Simulation summary

compound  symmetry  case  functional  remark  result
ZnTe  -  biaxially strained by -0.5% in the (001) plane  bond-order (force field)  -  energy relative to the unstrained structure 0.292 meV/atom; average in-plane stress (tensile positive) -0.344 GPa
MgAgAs  P4/nmm, No. 129  -  HSE06 hybrid DFT  -  enthalpy of formation -0.37 eV atom⁻¹
Sb2OSe2  Cmc2_1, No. 36  -  DFT-LDA  doubtful: the gap is so narrow that the bands may be inverted  CBM effective mass 0.19 m₀
Cd6Te5Se  Cm, No. 8  -  PET-MAD-S 1.6 (machine-learned potential)  -  enthalpy of formation -0.60 eV atom⁻¹
Mg2CdZnSe4  I-42m, No. 121  -  HSE06 hybrid DFT  -  elastic stiffness coefficient c13 44.22 GPa; elastic stiffness coefficient c33 66.10 GPa; elastic stiffness coefficient c44 27.12 GPa; ν_VRH 0.335; isotropic aggregate VP 4.255 km/s; vt (polycrystal) 2.121 km/s
InAl2B2N5  Imm2, No. 44  -  GGA-PBEsol  -  Debye temperature (elastic) 834.1 K
NaAgF2  C2/m, No. 12  -  GW (G₀W₀@PBEsol)  -  computed band gap 4.02 eV
In4AlAsSb4  R3m, No. 160  -  rMS-RPBEl  -  average DOS within approximately ±0.2 eV of the Fermi level 0.035 states/eV per atom
TiMo2Ir  F-43m  on the lattice of TiMo2Al  GGA-PBEsol  -  average DOS within approximately ±0.2 eV of the Fermi level 0.842 states/eV per atom; average vF 3.234 10⁵ m/s; unscreened plasma energy averaged over polarisation directions 4.128 eV; (ρλ)_avg over directions 11.14 10⁻¹⁶ Ω m²
DyRuAsO  P4/nmm  on the lattice of LaRuAsO  r2SCAN meta-GGA  -  magnetic moment per atom 1.20 Bohr magnetons per atom
ilmenite-type CdSnO3  -  -  GGA-PBEsol  -  isotropic shear modulus μ (Hill approximation) 45.44 GPa; VRH-averaged elastic modulus E 123.4 GPa; elastic stiffness coefficient c11 259.7 GPa; elastic stiffness coefficient c12 138.2 GPa; elastic stiffness coefficient c13 95.35 GPa
Ti3AuN  Pm-3m  +2% biaxial strain in the (001) plane  GGA-PBEsol  -  magnetic moment per atom 0.14 Bohr magnetons per atom
Na2PbSb2  Ibam, No. 72  -  PET-OMat-S (machine-learned potential)  without LO-TO splitting  maximum zone-center phonon frequency (no LO-TO splitting) 178 cm^-1
TiCoPtAl  I-4m2  -  GGA-PBEsol  -  frequency of the lowest Γ-point optical mode (negative values denote imaginary frequencies) 118.0 cm^-1
Fe2CuAl3  P4/mmm  -0.75% uniaxial strain along [110]  GGA-PBEsol  -  magnetic moment per atom 0.06 Bohr magnetons per atom
ZnIn2S2Se2  P1, No. 1  -  HSE06 hybrid DFT  -  computed band gap 2.17 eV